Simulation summary

crystal & space group & theory & remark & Ag2O–Ag2S mixing energy (Pn-3m endmembers as reference) [meV per atom] \\
\hline
cubic Ag8S3O & F-43m & SevenNet-l3i5+D3(BJ) (machine-learned potential) & doubtful: the cell and its end members may not have kept one structure & 48.02 \\